compound  space group  case  theory  remark  result
Ni2Pd4In  Cmmm  double counting: fixed, bands: pbesol, kelvin: 600  PBEsol+DMFT at 600 K with a fixed double counting, paramagnetic  -  DMFT spectral gap in the paramagnetic state 0.0 eV; m*/m_DFT from DMFT 2.30; Sommerfeld coefficient γ per formula unit from DMFT 62.8 mJ/(mol K²); largest long-time local moment (z component, paramagnetic DMFT) 0.58 μB; largest DMFT instantaneous on-site magnetic moment (z component) 1.06 μB
BaLaV2O6  P4/mmm  j: 0.32, double counting: following, bands: r2scan, kelvin: 600  r²SCAN+DMFT at 600 K with J = 0.32 eV, paramagnetic  -  DMFT spectral gap in the paramagnetic state 0.0 eV; largest long-time local moment (z component, paramagnetic DMFT) 0.72 μB; largest DMFT instantaneous on-site magnetic moment (z component) 1.61 μB
Pt₈CrW₃  Cmmm, No. 65  -  r²SCAN+DMFT at 600 K with a fixed double counting, paramagnetic  -  DMFT spectral gap in the paramagnetic state 0.0 eV; instantaneous local moment from dynamical mean-field theory 2.5 μB; DMFT persistent local moment 1.46 μB
NiFeAcGe₂  I-4m2, No. 119  double counting: fixed, bands: r2scan, kelvin: 600  r²SCAN+DMFT at 600 K with a fixed double counting, paramagnetic  -  DMFT spectral gap in the paramagnetic state 0.0 eV; largest long-time local moment (z component, paramagnetic DMFT) 1.51 μB; largest DMFT instantaneous on-site magnetic moment (z component) 2.17 μB
Pd₃CoY₄Sb₄  P-43m, No. 215  double counting: fixed, bands: pbesol, kelvin: 600  PBEsol+DMFT at 600 K with a fixed double counting, paramagnetic  -  DMFT spectral gap in the paramagnetic state 0.0 eV; m*/m_DFT from DMFT 1.62; Sommerfeld coefficient γ per formula unit from DMFT 31.6 mJ/(mol K²); largest long-time local moment (z component, paramagnetic DMFT) 0.66 μB; largest DMFT instantaneous on-site magnetic moment (z component) 1.44 μB
Ga₇FeMn₂N₁₀  P-4m2, No. 115  double counting: fixed, bands: r2scan, kelvin: 600  r²SCAN+DMFT at 600 K with a fixed double counting, paramagnetic  -  DMFT spectral gap in the paramagnetic state 0.0 eV; largest long-time local moment (z component, paramagnetic DMFT) 1.15 μB; largest DMFT instantaneous on-site magnetic moment (z component) 2.17 μB
NiPd3Cu2  P4/mmm  double counting: fixed, bands: r2scan, kelvin: 600  r²SCAN+DMFT at 600 K with a fixed double counting, paramagnetic  -  DMFT spectral gap in the paramagnetic state 0.0 eV
Rh₂CoSr₂  P-3m1, No. 164  double counting: fixed, bands: pbesol, kelvin: 600  PBEsol+DMFT at 600 K with a fixed double counting, paramagnetic  -  DMFT spectral gap in the paramagnetic state 0.0 eV; m*/m_DFT from DMFT 4.00; Sommerfeld coefficient γ per formula unit from DMFT 60.2 mJ/(mol K²); largest long-time local moment (z component, paramagnetic DMFT) 1.61 μB; largest DMFT instantaneous on-site magnetic moment (z component) 1.89 μB
GaMnPt₂  I4/mmm, No. 139  double counting: fixed, kelvin: 600  r²SCAN+DMFT at 600 K with a fixed double counting, paramagnetic  -  DMFT spectral gap in the paramagnetic state 0.0 eV; largest long-time local moment (z component, paramagnetic DMFT) 3.81 μB; largest DMFT instantaneous on-site magnetic moment (z component) 3.93 μB
MnV₃C₂  Pc, No. 7  double counting: fixed, bands: r2scan, kelvin: 600  r²SCAN+DMFT at 600 K with a fixed double counting, paramagnetic  -  DMFT spectral gap in the paramagnetic state 0.0 eV; m*/m_DFT from DMFT 1.47; Sommerfeld coefficient γ per formula unit from DMFT 14.8 mJ/(mol K²); DMFT persistent local moment 0.67 μB; instantaneous local moment from dynamical mean-field theory 2.11 μB
Ga₃RuCo₃Ca₂Ge  Pmm2, No. 25  double counting: fixed, bands: r2scan, kelvin: 600  r²SCAN+DMFT at 600 K with a fixed double counting, paramagnetic  -  DMFT spectral gap in the paramagnetic state 0.0 eV; m*/m_DFT from DMFT 1.28; Sommerfeld coefficient γ per formula unit from DMFT 15.4 mJ/(mol K²); largest long-time local moment (z component, paramagnetic DMFT) 0.23 μB; largest DMFT instantaneous on-site magnetic moment (z component) 1.45 μB
VNbSrKO₆  I4₁22, No. 98  double counting: following, bands: r2scan, kelvin: 600  r²SCAN+DMFT at 600 K, paramagnetic  -  DMFT spectral gap in the paramagnetic state 0.0 eV; largest long-time local moment (z component, paramagnetic DMFT) 0.62 μB; largest DMFT instantaneous on-site magnetic moment (z component) 1.56 μB
ZrTi3Cr2Mn3Fe3  P3m1  double counting: fixed, bands: pbesol, kelvin: 600  PBEsol+DMFT at 600 K with a fixed double counting, paramagnetic  -  DMFT spectral gap in the paramagnetic state 0.0 eV; m*/m_DFT from DMFT 1.70; Sommerfeld coefficient γ per formula unit from DMFT 70.9 mJ/(mol K²); largest long-time local moment (z component, paramagnetic DMFT) 0.81 μB; largest DMFT instantaneous on-site magnetic moment (z component) 2.15 μB
Nb3GaC  Cmcm  -  PBEsol+DMFT at 600 K with a fixed double counting, paramagnetic  -  DMFT spectral gap in the paramagnetic state 0.0 eV; m*/m_DFT from DMFT 1.10; Sommerfeld coefficient γ per formula unit from DMFT 6.4 mJ/(mol K²); largest DMFT instantaneous on-site magnetic moment (z component) 1.71 μB; largest long-time local moment (z component, paramagnetic DMFT) 0.10 μB
NiCo₃Y₆  Cm, No. 8  double counting: fixed, bands: r2scan, kelvin: 600  r²SCAN+DMFT at 600 K with a fixed double counting, paramagnetic  -  DMFT spectral gap in the paramagnetic state 0.0 eV; m*/m_DFT from DMFT 1.14; Sommerfeld coefficient γ per formula unit from DMFT 25.0 mJ/(mol K²); largest long-time local moment (z component, paramagnetic DMFT) 0.18 μB; largest DMFT instantaneous on-site magnetic moment (z component) 1.40 μB
RuSc₆Te₂  P-62m, No. 189  -  PBEsol+DMFT at 600 K with a fixed double counting, paramagnetic  -  DMFT spectral gap in the paramagnetic state 0.0 eV; m*/m_DFT from DMFT 1.00; Sommerfeld coefficient γ per formula unit from DMFT 22.0 mJ/(mol K²); largest DMFT instantaneous on-site magnetic moment (z component) 1.47 μB; largest long-time local moment (z component, paramagnetic DMFT) 0.10 μB
CoPd3  Pm-3m  double counting: fixed, kelvin: 600  PBEsol+DMFT at 600 K with a fixed double counting, paramagnetic  -  DMFT spectral gap in the paramagnetic state 0.0 eV; largest long-time local moment (z component, paramagnetic DMFT) 1.90 μB; largest DMFT instantaneous on-site magnetic moment (z component) 2.00 μB
CoNiCu3  R3m  double counting: fixed, bands: pbesol, kelvin: 600  PBEsol+DMFT at 600 K with a fixed double counting, paramagnetic  -  DMFT spectral gap in the paramagnetic state 0.0 eV; m*/m_DFT from DMFT 2.30; Sommerfeld coefficient γ per formula unit from DMFT 48.3 mJ/(mol K²); largest long-time local moment (z component, paramagnetic DMFT) 1.00 μB; largest DMFT instantaneous on-site magnetic moment (z component) 1.65 μB
Co₇Sm₅BH₉  P4/nmm, No. 129  double counting: fixed, bands: r2scan, kelvin: 600  r²SCAN+DMFT at 600 K with a fixed double counting, paramagnetic  4f levels left out; 4f moments left out  DMFT spectral gap in the paramagnetic state 0.0 eV; largest long-time local moment (z component, paramagnetic DMFT) 0.89 μB; largest DMFT instantaneous on-site magnetic moment (z component) 1.61 μB
YFe2B2  I4/mmm  double counting: fixed, bands: pbesol, kelvin: 600  PBEsol+DMFT at 600 K with a fixed double counting, paramagnetic  -  DMFT spectral gap in the paramagnetic state 0.0 eV; m*/m_DFT from DMFT 1.92; Sommerfeld coefficient γ per formula unit from DMFT 33.2 mJ/(mol K²); largest long-time local moment (z component, paramagnetic DMFT) 0.75 μB; largest DMFT instantaneous on-site magnetic moment (z component) 1.88 μB
AlFeBaLi₂As₃  Pmmn, No. 59  double counting: fixed, bands: r2scan, kelvin: 600  r²SCAN+DMFT at 600 K with a fixed double counting, paramagnetic  -  DMFT spectral gap in the paramagnetic state 0.0 eV
ZrFe4Al8  I4/mmm  double counting: fixed, bands: r2scan, kelvin: 600  r²SCAN+DMFT at 600 K with a fixed double counting, paramagnetic  -  DMFT spectral gap in the paramagnetic state 0.0 eV; largest long-time local moment (z component, paramagnetic DMFT) 0.90 μB; largest DMFT instantaneous on-site magnetic moment (z component) 1.84 μB
Co₁₅Mn₂Sm₂  R-3m, No. 166  double counting: fixed, bands: r2scan, kelvin: 600  r²SCAN+DMFT at 600 K with a fixed double counting, paramagnetic  4f levels left out; 4f moments left out  DMFT spectral gap in the paramagnetic state 0.0 eV; instantaneous local moment from dynamical mean-field theory 3.39 μB
TcOs₃In₄O₁₄  R-3m, No. 166  double counting: following, bands: r2scan, kelvin: 600  r²SCAN+DMFT at 600 K, paramagnetic  -  DMFT spectral gap in the paramagnetic state 0.0 eV; DMFT persistent local moment 2.58 μB; instantaneous local moment from dynamical mean-field theory 2.84 μB